Calculated properties

With HSE06, we obtain for a neutral O vacancy (Vac_O) (4-fold site) in HfVO4 [P2/c, #13] (24-atom supercell) (remark: doubtful) a calculated widest gap near the Fermi level of 0.911 eV.
Calculations on Hf3Co [Cmcm, #63] with SevenNet-l3i5 (machine-learned potential) yield a formation energy of -0.28 eV per atom.
Calculations on a thin (110)-oriented layer of NiAl5 (approximately 8 Å thick, with Cu on the outermost Al sites) with HSE06 yield a density of states within about 0.2 eV of the Fermi level of 0.290 states/eV per atom.
With vdW-DF2, we obtain for Ga substituting for Zn in Ba3Zn2P4 [C2/m] (1 in 8) (remark: doubtful: it includes the strain energy of another functional's geometry) a substitution energy of 0.43 eV.
Calculations on the (100) facet of U2Ir2Sn [P4/mbm, #127] (3.8 Å thick) with LDA yield a work function of 3.74 eV.
With r2SCAN+rVV10, we obtain for the (100) facet of ZrCoPt2 [I4/mmm, #139] (3.9 Å thick) a surface energy of 2.56 J/m².
Calculations on an Ag-for-Ru substitution (Ag_Ru) in MgLaRu2Ge2 [P4mm, #99] (substituted fraction x = 1/8) with BEEF-vdW yield a density of states within about 0.4 eV of the Fermi level of 0.523 states/eV per atom.
With HSE06, we obtain for the (100) surface of SnGeO4 [I41md] (9.8 Å film) an electron affinity of 5.75 eV.
With HSE06, we obtain for a thin (101)-oriented layer of CaLa2O2 (roughly 12 angstroms thick, using the ordered phase's crystallographic axes) (remark: doubtful: this k-mesh is coarse for a metal) a work function of 2.02 eV.
Calculations on a (110) film of SrTcO3 (about 10 Å thick (on the ordered crystal's own axes)) with PBEsol yield an ionization energy of 3.71 eV.
Calculations on Ti4C3S [P63/mmc, #194] with HSE06 yield a density of states within about 0.4 eV of the Fermi level of 0.211 states/eV per atom.
With optB88-vdW, we obtain for neutral antisite Zn on the Ag sublattice (Zn_Ag) (site 2 of 4) in Ag9Zn2Al [P4/mmm, #123] (24-site supercell, all Δμ = 0 relative to the elemental phases) (remark: doubtful: it includes the strain energy of another functional's geometry) a formation energy of 0.05 eV.
With HISS, we obtain for the (110) surface of SrScAgSSe2 [Cmcm] (11.5 Å film) an electron affinity of 2.94 eV.
With r2SCAN, we obtain for the (010) surface of La2NiTiO6 [P21/c] (11.1 Å film) a surface energy of 1.25 J/m².
With r2SCAN, we obtain for a neutral Sn vacancy (site 2 of 3) in SrNb6Sn6 [P6/mmm] (26-atom cell) a density of states within about 0.4 eV of the Fermi level of 0.635 states/eV per atom.
With PBEsol, we obtain for Zr2N2O [I4/mmm, #139] (remark: doubtful) an electron effective mass of 0.32 electron masses.